Calculated properties

dissociative electron capture by gaseous HNSi to give SiN + H⁻, parent molecule: iminosilylene | PBE0-D3(BJ)//ωB97X-D3(BJ) (remark: not checked against measurements) | thermochemical threshold at 0 K: 4.74 eV
the gas-phase dissociative ionization e⁻ + YCl2(SH) → YCl(SH)⁺ + Cl + 2 e⁻ | B2GP-PLYP-D3(BJ)//ωB97X-D3(BJ) (remark: not checked against measurements) | thermochemical threshold at 0 K: 11.68 eV
dissociative attachment process e + SnClBr → Cl + SnBr⁻ in the gas phase | r2SCAN-D4//ωB97X-D3(BJ) (remark: not checked against measurements) | thermochemical threshold at 0 K: 2.43 eV
gas-phase dissociative electron attachment e⁻ + ZnMe2(OMe2) → ZnMe(OMe2)⁻ (as loosely held pieces) + CH3 | B2GP-PLYP-D3(BJ)//ωB97X-D3(BJ) (remark: not checked against measurements) | thermochemical threshold at 0 K: 2.39 eV
electron-induced heterolytic cleavage MoH2Cl → MoHCl⁺ + H⁻ with isomerization of the cation in the gas phase | CCSD(T)//ωB97X-D3(BJ) (remark: not checked against measurements) | thermochemical threshold at 0 K: 9.82 eV
gas-phase dissociative ionization e⁻ + GaMe(PH3) → GaMe + PH3⁺ + 2 e⁻ | r2SCAN-D4//ωB97X-D3(BJ) (remark: not checked against measurements) | thermochemical threshold at 0 K: 9.82 eV
gas-phase dissociative ionization e⁻ + AsH2(NEt2) → AsH2 + NEt2⁺ (rearranged) + 2 e⁻ | CCSD(T)//ωB97X-D3(BJ) (remark: not checked against measurements) | thermochemical threshold at 0 K: 7.36 eV
dissociative attachment process e + H2O2 → H + HO2⁻ in the gas phase, parent molecule: hydrogen peroxide | B2GP-PLYP-D3(BJ)//ωB97X-D3(BJ) (remark: not checked against measurements) | thermochemical threshold at 0 K: 2.58 eV
dissociative attachment process e + ZnCl(OH) → Cl + Zn(OH)⁻ in the gas phase | r2SCAN-D4//ωB97X-D3(BJ) (remark: not checked against measurements) | thermochemical threshold at 0 K: 2.98 eV
the gas-phase dissociative electron attachment e⁻ + TiMe4 → TiMe3⁻ + CH3 | PBE0-D3(BJ)//ωB97X-D3(BJ) (remark: not checked against measurements; a ground state's spin is unsure) | thermochemical threshold at 0 K: 2.13 eV
dissociative (e,2e) ionization of gas-phase RuH2(CO)4 to CO⁺ and neutral RuH2(CO)3 | PBE0-D3(BJ)//ωB97X-D3(BJ) (remark: not checked against measurements) | thermochemical threshold at 0 K: 15.64 eV
gas-phase ion-pair dissociation e⁻ + AlFBr → AlBr⁺ + F⁻ + e⁻ | ωB97M-V//ωB97X-D3(BJ) (remark: not checked against measurements) | thermochemical threshold at 0 K: 10.22 eV
electron-induced gas-phase heterolytic cleavage of GeCl3(NiPr2) to GeCl3⁻ and NiPr2⁺ with rearrangement of the cation | ωB97M-V//ωB97X-D3(BJ) (remark: not checked against measurements) | thermochemical threshold at 0 K: 4.25 eV
the gas-phase ion-pair formation e⁻ + CF3OCH3 → CH3OCF2⁺ + F⁻ + e⁻, parent molecule: methyl trifluoromethyl ether | CCSD(T)//ωB97X-D3(BJ) (remark: not checked against measurements) | thermochemical threshold at 0 K: 9.34 eV
the gas-phase ion-pair formation e⁻ + AsO2Br → AsOBr⁺ + O⁻ + e⁻ | r2SCAN-D4//ωB97X-D3(BJ) (remark: not checked against measurements) | thermochemical threshold at 0 K: 11.83 eV
the gas-phase dissociative ionization e⁻ + Mo(CF3)F5 → MoF5 + CF3⁺ + 2 e⁻ | B2GP-PLYP-D3(BJ)//ωB97X-D3(BJ) (remark: not checked against measurements) | thermochemical threshold at 0 K: 9.98 eV
dissociative attachment process e + CF3COOH → F + CF2C(O)OH⁻ in the gas phase, parent molecule: trifluoroacetic acid | CCSD(T)//ωB97X-D3(BJ) (remark: not checked against measurements) | thermochemical threshold at 0 K: 3.32 eV
dissociative electron attachment to gas-phase C2F5Br giving CF2BrCF2⁻ (a weakly bound complex of fragments) + F, parent molecule: bromopentafluoroethane | PBE0-D3(BJ)//ωB97X-D3(BJ) (remark: not checked against measurements) | thermochemical threshold at 0 K: 2.44 eV
dissociative electron capture by gaseous WH2Cl3 to give WH2Cl2 + Cl⁻ | B2GP-PLYP-D3(BJ)//ωB97X-D3(BJ) (remark: not checked against measurements; a structure keeps a stray imaginary mode) | thermochemical threshold at 0 K: 0.13 eV
gas-phase ion-pair formation e⁻ + GeCl3(OPh) → GeCl3⁻ + OPh⁺ + e⁻ | PBE0-D3(BJ)//ωB97X-D3(BJ) (remark: not checked against measurements) | thermochemical threshold at 0 K: 7.64 eV
gas-phase dissociative ionization e⁻ + GaEtCl2 → GaEtCl⁺ + Cl + 2 e⁻ | CCSD(T)//ωB97X-D3(BJ) (remark: not checked against measurements) | thermochemical threshold at 0 K: 11.28 eV
gas-phase ion-pair formation e⁻ + RhCp(CO)(N2) → Rh(CO)(N2)⁺ + Cp⁻ + e⁻ | PBE0-D3(BJ)//ωB97X-D3(BJ) (remark: not checked against measurements) | thermochemical threshold at 0 K: 9.13 eV
dissociative attachment process e + AsHBr → Br + AsH⁻ in the gas phase | r2SCAN-D4//ωB97X-D3(BJ) (remark: not checked against measurements) | thermochemical threshold at 0 K: 1.66 eV
gas-phase dissociative electron attachment e⁻ + AlMe2(NSi2H6) → AlMe(NSi2H6) + CH3⁻ | CCSD(T)//ωB97X-D3(BJ) (remark: not checked against measurements) | thermochemical threshold at 0 K: 3.50 eV